Calculated properties

We ran r2SCAN+rVV10 on GaSrSbSe4 (Ama2) and found that its net magnetization is 0.00 μB/atom.

When ScMnB4 (Cmmm) is calculated with r2SCAN meta-GGA, the net magnetization is 0.00 μB/atom.

We ran r2SCAN meta-GGA on LiCu3N (Pm-3m) and found that its net magnetization is 0.00 μB/atom.

We ran DFT (PBEsol) on NaTiTaS4 (P2/m) and found that its net magnetization is 0.00 μB/atom.

When the lithium bismuth sulfide LiBiS2 (P4/nmm) is calculated with r2SCAN+rVV10, the net magnetization is 0.00 μB/atom.

We ran r2SCAN meta-GGA on the cesium thallium hydride CsTlH (R-3m) and found that its net magnetization is 0.00 μB/atom.

We ran DFT (PBEsol) on antiperovskite TlTi3C and found that its net magnetization is 0.00 μB/atom.

When the lithium zinc silicide Li8Zn5Si3 (R3m) is calculated with r2SCAN+rVV10, the net magnetization is 0.00 μB/atom.

When ScSbO4 (Cmmm) is calculated with r2SCAN meta-GGA, the net magnetization is 0.00 μB/atom.

When the lithium gallium germanide LiGa2Ge2 (P3m1) is calculated with r2SCAN+rVV10, the net magnetization is 0.00 μB/atom.

We ran r2SCAN meta-GGA on B2 CdCa (Pm-3m) and found that its net magnetization is 0.00 μB/atom.

When MgBiTe2I (C2/m) is calculated with r2SCAN meta-GGA, the net magnetization is 0.00 μB/atom.

We ran r2SCAN+rVV10 on the sodium gold telluride NaAuTe (P63/mmc) and found that its net magnetization is 0.00 μB/atom.

When the thorium ruthenium iodide ThRuI (P-3m1) is calculated with r2SCAN meta-GGA (remark: the magnetic order is undecided), the net magnetization is 0.04 μB/atom.

When the bismuth rhenium oxide Bi4Re2O13 (P-1) is calculated with r2SCAN+rVV10, the net magnetization is 0.00 μB/atom.

When TlFeO2 (I-42d) is calculated with r2SCAN+rVV10, the net magnetization is 0.00 μB/atom.

We ran DFT (PBE) on the titanium niobium gallium boride Ti2NbGaB4 (P3m1) and found that its net magnetization is 0.00 μB/atom.

When Nb6Zr3Ge2C7 (R-3m) is calculated with r2SCAN meta-GGA, the net magnetization is 0.00 μB/atom.

We ran rev-vdW-DF2 on the yttrium bromide Y2Br3 (C2/m) and found that its net magnetization is 0.00 μB/atom.

We ran r2SCAN meta-GGA on the lutetium indium oxide Lu3InO6 (Ia-3) and found that its net magnetization is 0.00 μB/atom.

We ran r2SCAN meta-GGA on the lead aluminum oxide Pb4Al2O7 (P-3m1) and found that its net magnetization is 0.00 μB/atom.

When the barium tin sulfide BaSnS3 (Pnma) is calculated with HSE06+D3, the net magnetization is 0.00 μB/atom.

We ran HSE06+D3 on InSCl (Pmmn) and found that its net magnetization is 0.00 μB/atom.

We ran DFT (PBEsol) on Be2LiBS4 (Pmn21) and found that its net magnetization is 0.00 μB/atom.

We ran DFT-LDA on the palladium gallium antimonide Pd2GaSb (Pmn21) and found that its net magnetization is 0.00 μB/atom.

We ran r2SCAN+D4 on MoTeSe (P-3m1) and found that its net magnetization is 0.00 μB/atom.

We ran r2SCAN+rVV10 on AgBaTeF (P4/nmm) and found that its net magnetization is 0.00 μB/atom.

We ran r2SCAN+rVV10 on AgGeI3 (P6322) and found that its net magnetization is 0.00 μB/atom.

We ran r2SCAN meta-GGA on the calcium iron phosphide CaFe2P2 (I4/mmm) and found that its net magnetization is 0.00 μB/atom.

We ran DFT (PBEsol) on LiSbF4 (P21) and found that its net magnetization is 0.00 μB/atom.

When In2BeSi4As8 (I-4) is calculated with r2SCAN+rVV10, the net magnetization is 0.00 μB/atom.

We ran r2SCAN meta-GGA on the barium molybdenum nitride BaMo2N4 (P6322) and found that its net magnetization is 0.00 μB/atom.